First-principles data

Q: What does LDA give for LiGaSSe (P3m1) (-1% biaxial strain in the (0001) plane)?
A: The cell volume per atom is 19.6 Å³ per atom.

Q: What does GGA-PBEsol give for Pb5SiC2 (P3m1, #156) (+0.75% biaxial strain in the (0001) plane)?
A: The cell volume per atom is 22.9 Å³ per atom.